First-principles data

C5H9N9O2S [P-1] by r²SCAN+rVV10 => incompressibility 18 GPa